DFT results

At the PBEsol level, Sc₂S₂Se(100) (space group #119) (5.7-Å-thick slab) shows a specific surface energy of 0.55 J/m².